Calculated properties

## aqueous conversion of [ZnCl2(H2O)2] (tetrahedral, singlet) to [ZnCl2(H2O)3] (trigonal bipyramidal, singlet), stoichiometry completed with H₂O(l)
ωB97M-V/SMD//B3LYP-D4 with 12 explicit outer waters and a learned potential's vibrations results
remark: not checked against measurements; unsure by about 10 kJ/mol
ΔG⦵ at 25 °C: 18.0 kJ/mol

## C₂H₆/m-HfO₂(1̄11), hydroxylated (terminal OH: 2.3 nm⁻², bridging OH: 2.3 nm⁻², H₂O: 2.3 nm⁻²), undissociated, 0.76 molecules/nm²
RPBE-D3//r²SCAN+rVV10 results
remark: not checked against measurements
E_ads (negative for stable adsorption): -0.33 eV

## GaCl₂(CO)⁺ formation from gas-phase GaCl₃(CO) (e⁻ + GaCl₃(CO) → GaCl₂(CO)⁺ + Cl + 2e⁻)
r²SCAN-D4//ωB97X-D3(BJ) results
remark: not checked against measurements
thermodynamic threshold energy at 0 K: 11.78 eV

## Ruddlesden-Popper-type Ca₂HfO₄, (001) film at -2% biaxial strain, space group Pbca, the ideal Ruddlesden-Popper cell's axes a ≤ b, single domain at 0 K and fixed strain
DFT-LDA results
remark: not checked against measurements
lowest principal static dielectric constant: 15.3
intermediate principal value of the static permittivity tensor: 19.2
maximum static dielectric eigenvalue ε_max: 21.0

## CH₃NH₂(a) → CH₃(a) + NH₂(a), HfN(100), Hf/N termination
RPBE//rev-vdW-DF2 results
remark: the program warned about an electronic state
activation energy (E_a) relative to the adsorbed reactant state: 1.50 eV
transition-state energy referenced to the vapor-phase reactant: 0.95 eV

## Ge dangling bond with three Ge back-bonds in the near-interface region of Ge(001) covered by HfO₂, 0.7 Å into the Ge from interface 2, the lower (001) face of Ge against HfO2, total charge 0, reaction: Ge• + H2 → Ge-H + H
HISS results
remark: one path at one site in one model; the released atom ends up bonded, not free; an end point may not be fully relaxed; may include a change elsewhere in the stack; not checked against measurements
E_FS − E(DB⁰) − E(H₂, gas): 0.56 eV
ΔE_rxn (separated reactants → separated products): 1.32 eV

## single CH₄ molecule on pristine free-standing 2D SiO₂ (hexagonal bilayer), at the maximum of the minimum-energy path through the sheet
HSE06-D3(BJ) on r²SCAN+rVV10 geometries results
computed Γ-point energy gap E_g in a supercell with 84 sheet atoms: 7.41 eV

## a-In–Ga–Zn–O with cation ratio In:Ga:Zn = 3:2:1, O atom (bonded to 2 In and 2 Ga; 3.41 Å from the defect) at an O vacancy holding one H (charge +1; as H on metal; the missing O was bonded to 2 In and 1 Zn; nearest metals In at 1.9 Å, Zn at 2.3 Å, In at 2.6 Å, Ga at 2.9 Å and Ga at 3.3 Å)
HSE06 on r²SCAN geometries results
remark: such values missed their lab check; a learned potential made the glass; includes a lasting rearrangement of the glass
¹⁷O NMR quadrupolar coupling parameter C_Q: -3.14 MHz

## a-In–Ga–Zn–O with cation ratio In:Ga:Zn = 1:1:2, O atom (bonded to 2 In, 1 Ga and 1 Zn; 3.90 Å from the defect) at interstitial H (charge +1; as a hydroxyl; nearest metals Ga at 2.4 Å, Ga at 2.6 Å, In at 2.8 Å, Zn at 3.1 Å and In at 3.3 Å)
HSE06 on r²SCAN geometries results
remark: such values missed their lab check; a learned potential made the glass
¹⁷O NMR quadrupolar coupling parameter C_Q: -3.92 MHz

## a single Au adatom at an A step (with a square microfacet) of Al(111)
transition-state theory on RPBE with r²SCAN+rVV10's prefactor results
remark: the same calculation in r2SCAN+rVV10 missed its lab check on barriers; only a scale, as the barrier is under 3 kT
terrace hopping rate per path at 400 °C: 1.3e+11 s⁻¹

## gas-phase reaction WF6 + Si(OH)(CH3)(OSiH3)2 → W(OSi(CH3)(OSiH3)2)F5 + HF, second reactant: a molecular model of a silanol beside a methyl; surface modeled: a low-k organosilicate
ωB97X-D3(BJ) results
Δ_rS(298 K, 1 bar): -29.8 J/(mol K)
zero-point energy correction to the reaction enthalpy: -4.5 kJ/mol

## the reaction Rh(EtCp)* → Rh* + (EtCp)* on Rh(211)
rev-vdW-DF2 results
remark: this method puts whole depositions too far uphill
reaction energy for separately adsorbed reactants and products: 0.11 eV

## solid Ga(C3H9As)Br3 (C3H9As has SMILES C[As](C)C), molecular solid, P21/m, 2 f.u. per primitive cell
rev-vdW-DF2 results
remark: this method missed its lab check on differences between like compounds; melting and decomposition are ignored; this method overstates metal-organics' vapor pressures, on average over tenfold; this functional's sublimation energies depend on the pseudopotentials
log10 VP (Pa, 25 °C): -3.5
log10 VP (Pa, 100 °C): 0.4
log10 VP (Pa, 150 °C): 2.2
log10 VP (Pa, 200 °C): 3.6
sublimation point at 1 Torr: 421 K

## gas-phase electron-impact dissociative ionization NbF₅(PH₃) + e⁻ → F⁺ + NbF₄(PH₃) + 2e⁻
B2GP-PLYP-D3(BJ)//ωB97X-D3(BJ) results
remark: not checked against measurements
thermodynamic threshold energy at 0 K: 22.71 eV

## aqueous conversion of [Co(C2HO4)(H2O)5]⁺ (octahedral, quartet, ligand bound by 1 carboxyl O, protonated at carboxyl O) to [Co(C2HO4)(H2O)4]⁺ (octahedral, quartet, ligand bound by 2 carboxyl O, protonated at carboxyl O), balanced by liquid water; ligand, in any protonation state: oxalate
PBE0-D3(BJ)/SMD//B3LYP-D4 with no outer waters results
remark: not checked against measurements
ΔG⦵ at 25 °C: -11.3 kJ/mol

## N replacing O near the amorphous SiO₂/amorphous InGaZnO₄ interface (structural model 2), 1.5 Å from interface 1 on the amorphous InGaZnO₄ side
r2SCAN meta-GGA results
remark: one site in one model; the glass itself may hold the carrier; an unsure charge correction; the same calculation in HSE06 missed its lab check
Fermi level above the amorphous InGaZnO₄ VBM at which charge states +3 and +1 have equal formation energy: 0.18 eV